According to r2SCAN, YMg5In6 in Immm, #71 has an interband contribution to ε2 at 0.5 eV of 109, an interband contribution to ε2 at 0.75 eV of 69, an interband contribution to ε2 at 1 eV of 52, an interband contribution to ε2 at 1.25 eV of 44, an interband contribution to ε2 at 1.5 eV of 30 and an interband contribution to ε2 at 2 eV of 21.